Simulation summary

When neutral Ge_Si in orthorhombic Ge2SiSn [Pmn21] (32-atom simulation cell) is calculated with r2SCAN, the density of states within about 0.4 eV of the Fermi energy is 0.027 states/eV per atom. When In_Ge in a sheet of GaGeSbTe4 (on 1 of 4 sublattice sites) is calculated with PBEsol, the density of states within about 0.4 eV of the Fermi energy is 0.375 states/eV per atom. We ran r2SCAN on neutral Va_Al (site 4 of 5) in monoclinic Al7Cu [P2/m] (32-atom simulation cell) and found that its density of states within about 0.4 eV of the Fermi energy is 0.361 states/eV per atom. When a neutral Nb-on-S antisite (next to 2 Mo and 1 W) in NbW2MoS8 [Pmm2] (24-atom cell) is calculated with PBE+D3(BJ) (remark: doubtful), the density of states within about 0.4 eV of the Fermi energy is 0.262 states/eV per atom. When a neutral C interstitial in Ru [Fm-3m] (27-atom cell) is calculated with PBE, the density of states within about 0.4 eV of the Fermi energy is 1.014 states/eV per atom. We ran AM05 on neutral Va_Ge (site 2 of 3) in trigonal Ge3Si4Sn [P3m1] (32-atom simulation cell) and found that its density of states within about 0.4 eV of the Fermi energy is 0.149 states/eV per atom. We ran r2SCAN+D3(BJ)-ATM on α-tin monoxide (biaxially strained by -0.75% in the (001) plane) and found that its density of states within about 0.4 eV of the Fermi energy is 0.027 states/eV per atom. When neutral Va_W in hexagonal NbS4W [P-6m2] (24-atom simulation cell) is calculated with LDA, the density of states within about 0.4 eV of the Fermi energy is 0.676 states/eV per atom. We ran rSCAN on neutral Va_N in hexagonal zirconium nitride (ZrN) [P63/mmc] (biaxial ε∥ = +1.5% on (0001), 36 atoms/cell) and found that its density of states within about 0.4 eV of the Fermi energy is 0.265 states/eV per atom. When neutral Va_Y in tetragonal yttrium dicarbide (24-atom simulation cell) is calculated with PBEsol, the density of states within about 0.4 eV of the Fermi energy is 0.209 states/eV per atom. We ran PBEsol on monoclinic AlHf2N6Zr3 [C2] and found that its density of states within about 0.4 eV of the Fermi energy is 0.233 states/eV per atom. We ran PBEsol on B_C in cubic AlCMn3 [Pm-3m] (25% B doping) and found that its density of states within about 0.4 eV of the Fermi energy is 0.876 states/eV per atom, its spin polarization near the Fermi level is -28.45 %, its net μ_spin per cell is 16.58 μ_B and its highest spin magnetic moment among all atomic sites is 1.215 μ_B.